[r²SCAN] CuAu7 (space group R3m): magnetic moment per atom = 0.00 μB per atom
[r²SCAN] KMn4AsSe3 (space group Amm2): maximum local magnetic moment = 4.02 μ_B, μ_0M_s = 0.00 T, FM stabilisation energy against the most favourable competing order = -431 meV per magnetic atom
[PBE] SrIr2P2 (space group #152): E_f = -0.92 eV per atom
[PBE] MnNiAs (space group P-62m): maximum local magnetic moment = 3.08 μ_B, μ_0M_s = 0.00 T, Fermi-level spin polarization magnitude = 0.0 %, FM stabilisation energy against the most favourable competing order = -29 meV per magnetic atom
[r²SCAN] KPaF6 (potassium hexafluoroprotactinate(V)) (space group #146): mass density = 3.97 g/cm³, cohesive energy per atom = 5.40 eV per atom
[r²SCAN+rVV10] NaNb3Se6 (space group P-62m) (remark: the magnetic order is undecided): magnetic moment per atom = 0.11 μB per atom
[r²SCAN] CaAl2SiO6 (space group #2): bulk modulus B_0 = 144 GPa
[r²SCAN] Ca2CrWO6 (space group #12): E_f = -2.79 eV per atom
[r²SCAN+U] NiFeVO5 (space group C2/c): cell volume per atom = 12.0 Å3/atom
[a learned potential (on structures that it relaxed and DFT didn't)] rhombohedral barium titanium oxide (space group #160), ion: O, by: vacancy, directions: 1: O vacancy migration barrier from a machine-learned potential = 0.64 eV
[PBE] brucite (MDH) (space group #164): magnetic moment per atom = 0.00 μB per atom
[r²SCAN+rVV10] Cu2BeSiTe4 (space group #82): cell volume per atom = 24.7 Å3/atom
[r²SCAN+rVV10] GaIr3Se5 (space group #4), non-spin-polarized: cell volume per atom = 18.6 Å3/atom
[r²SCAN+rVV10] Y2Th6C (space group I4/mmm): theoretical energy gap = 0.00 eV
[r²SCAN] alpha-barium aluminum pentafluoride: E_f = -4.07 eV per atom
[r²SCAN] Ni4H (space group #221): cell volume per atom = 8.9 Å3/atom